Computed values

Q: What does DD-RSH-CAM give for LiAl2PS2 in Pnnm?
A: The calculated bandgap energy is 4.1 eV.

Q: What does r2SCAN+rVV10 give for SnPbNaSbO₆ in R3?
A: The crystal density is 7.53 g/cm³, the decomposition energy (negative if stable) is 76 meV per atom and the energy of cohesion is 4.47 eV per atom.

Q: What does HSE give for InAl3O6 in R3?
A: The calculated bandgap energy is 5.5 eV.

Task: estimate the r2SCAN+rVV10 result for kesterite SnZnAg₂Te₄ (temperature: 300).
Answer: phonon thermal conductivity along the c axis at 300 K from r2SCAN Boltzmann transport calculations 1.53 W m-1 K-1

Q: What does r²SCAN give for TiNbAlB6 in P-6m2?
A: The atomic volume is 9 A^3/atom.

Q: What does HSE give for Si₃P₂ in C2/m?
A: The atomic volume is 23 A^3/atom.

Q: What does r2SCAN+rVV10 give for K2ReN3 in Cmcm?
A: The atomic volume is 20 A^3/atom.

Task: estimate the PBEsol, with HSE06's band energies result for Ga₄TeSe₃ in P3m1 (carriers: holes).
Answer: μ_h (best axis, full matrix elements) 210 cm2/V·s, mobility of holes parallel to the basal plane 210 cm2/V·s, μ_p ∥ c (uniaxial crystal) 1 cm2/V·s, weighted hole mobility μ(m*_DOS/m_e)^(3/2) 68 cm2/V·s, momentum relaxation time τ_m for holes 24 fs and magnitude of the Seebeck coefficient at a hole concentration of 10¹⁸ cm⁻³ in that model 370 μV/K

Task: estimate the DD-RSH-CAM result for γ-AlLiO₂.
Answer: calculated bandgap energy 9.1 eV

Q: What does r²SCAN give for ZrAl₃MgN₅ in R3m?
A: The ΔE_f is -1.5 eV per atom.

Task: estimate the HSE result for Y₂O₂Te in C2/c.
Answer: calculated E_g^dir 2.70 eV

Task: estimate the r2SCAN+rVV10 result for SnBi₂Te₄ in R3̄m.
Answer: shear modulus 21 GPa and Young's modulus of elasticity 51 GPa